[rev-vdW-DF2] HNEt2 adsorbed on bare cubic TaN(100), distorted, 0.65 intact molecules per nm² (remark: the thin slab distorts; the surface is metastable, as it has a lower form): minimum N-Ta distance between adsorbate N and surface Ta = 2.37 Å